Computed values

1. SiC (P63mc), slip by 1/3[2-1-10] on (0001), 4H polytype, in the shuffle set, with 10×10²⁰ free holes per cm³: PBEsol on r2SCAN geometries (remark: not checked against measurements) unstable stacking fault energy (relaxed only along the normal) 3806 mJ/m²
2. CoSi2 (Fm-3m), slip by 1/2[110] on (001), interlayer distance across the slip plane: 1.33 Å: PBEsol on r2SCAN geometries (remark: not checked against measurements) unstable stacking fault energy (relaxed only along the normal) 3081 mJ/m²
3. Si (Fd-3m), slip by 1/2[1-10] on (111), shuffle plane, 3% compression along the slip-plane normal, work done against that constant stress included: HSE06 on r2SCAN geometries (remark: not checked against measurements) unstable stacking fault energy (also relaxed sideways) 1758 mJ/m²
4. CdTe (F-43m), slip by 1/2[1-10] on (111), glide-set plane: HSE06 on r2SCAN geometries (remark: not checked against measurements; the cell has little or no gap) unstable stacking fault energy (also relaxed sideways) 492 mJ/m²
5. CaF2 (Fm-3m), slip by 1/2[1-10] on (110), interlayer distance across the slip plane: 1.92 Å: PBEsol on r2SCAN geometries (remark: not checked against measurements) unstable stacking fault energy (relaxed only along the normal) 1328 mJ/m²
6. ZnS (P63mc), slip by 1/3[2-1-10] on (0001), shuffle set: LDA on r2SCAN geometries (remark: not checked against measurements) unstable stacking fault energy (relaxed only along the normal) 989 mJ/m²
7. AlSb (F-43m), slip by 1/2[110] on (001), interlayer distance across the slip plane: 1.54 Å: HSE06 on r2SCAN geometries (remark: not checked against measurements) unstable stacking fault energy (relaxed only along the normal) 1816 mJ/m²
8. CuBe (Pm-3m), slip by [001] on (100): RPBE on r2SCAN geometries (remark: not checked against measurements) unstable stacking fault energy (relaxed only along the normal) 1505 mJ/m²
9. TaP (I41md), slip by [010] on (001), interlayer distance across the slip plane: 1.90 Å: LDA on r2SCAN geometries (remark: not checked against measurements) unstable stacking fault energy (relaxed only along the normal) 2537 mJ/m²
10. Zr (P63/mmc), slip by 1/3[-12-10] on (10-11): LDA on r2SCAN geometries (remark: not checked against measurements) unstable stacking fault energy (relaxed only along the normal) 613 mJ/m²
11. GaAs (F-43m), slip by 1/2[1-10] on (110): HSE06 on r2SCAN geometries (remark: not checked against measurements) unstable stacking fault energy (relaxed only along the normal) 1604 mJ/m²
12. Zn (P63/mmc), slip by 1/3[-1-123] on (11-22): PBEsol on r2SCAN geometries (remark: not checked against measurements) unstable stacking fault energy (also relaxed sideways) 511 mJ/m²
13. GaSb (F-43m), slip by 1/6[11-2] on (111), in the glide set, under 2% compressive biaxial strain in the plane: r²SCAN (remark: not checked against measurements) unstable stacking fault energy (relaxed only along the normal) 1188 mJ/m², fraction of the slip at the energy's maximum (relaxed only along the normal) 0.5, greatest restoring stress (relaxed only along the normal) 16.54 GPa, fault energy after the whole slip (relaxed only along the normal) 45.6 mJ/m²
14. Ir (Fm-3m), slip by 1/2[1-10] on (110): LDA on r2SCAN geometries (remark: not checked against measurements) unstable stacking fault energy (relaxed only along the normal) 1531 mJ/m²
15. CdS (P63mc), slip by 1/3[-12-10] on (10-10), interplanar spacing at the slip plane 2.42 Å, 3% tensile strain normal to the slip plane, work against the constant normal stress included: HSE06 on r2SCAN geometries (remark: not checked against measurements) unstable stacking fault energy (relaxed only along the normal) 603 mJ/m²
16. Re (P63/mmc), slip by 1/3[-12-10] on (10-10), 3% tensile strain normal to the plane, including the work done against the constant normal stress: PBEsol on r2SCAN geometries (remark: not checked against measurements) unstable stacking fault energy (relaxed only along the normal) 704 mJ/m²
17. RuSi (Pm-3m), slip by 1/2[1-11] on (110): PBEsol on r2SCAN geometries (remark: not checked against measurements; the energy rises all the way to the end) unstable stacking fault energy (relaxed only along the normal) 1527 mJ/m²
18. RhAl (Pm-3m), slip by 1/2[1-11] on (110), under 2% compressive biaxial strain in the plane: RPBE on r2SCAN geometries (remark: not checked against measurements; the energy rises all the way to the end) unstable stacking fault energy (relaxed only along the normal) 1016 mJ/m²
19. InAs (F-43m), slip by 1/6[11-2] on (111), glide set, p = 2×10²⁰ cm⁻³: LDA on r2SCAN geometries (remark: not checked against measurements) unstable stacking fault energy (relaxed only along the normal) 1041 mJ/m², fault energy after the whole slip (relaxed only along the normal) 34.2 mJ/m²
20. HfSi2 (Cmcm), slip by [100] on (001), interplanar spacing at the slip plane 1.82 Å, lattice parameters c < a < b: r²SCAN (remark: not checked against measurements) unstable stacking fault energy (also relaxed sideways) 1375 mJ/m², fraction of the slip at the energy's maximum (also relaxed sideways) 0.67
21. Pb (Fm-3m), slip by 1/6[11-2] on (111): r²SCAN (remark: not checked against measurements) unstable stacking fault energy (relaxed only along the normal) 48.0 mJ/m², fraction of the slip at the energy's maximum (relaxed only along the normal) 0.74, greatest restoring stress (relaxed only along the normal) 0.60 GPa, fault energy after the whole slip (relaxed only along the normal) 44.2 mJ/m²
22. GaP (F-43m), slip by 1/2[1-10] on (111), shuffle set, 2% biaxial tensile strain in the slip plane: HSE06 on r2SCAN geometries (remark: not checked against measurements) unstable stacking fault energy (also relaxed sideways) 1504 mJ/m²
23. ZnTe (F-43m), slip by 1/2[1-10] on (110): LDA on r2SCAN geometries (remark: not checked against measurements) unstable stacking fault energy (also relaxed sideways) 780 mJ/m²
24. InP (F-43m), slip by 1/2[1-10] on (111), shuffle set, 2% biaxial tensile strain in the slip plane: PBEsol on r2SCAN geometries (remark: not checked against measurements) unstable stacking fault energy (also relaxed sideways) 840 mJ/m²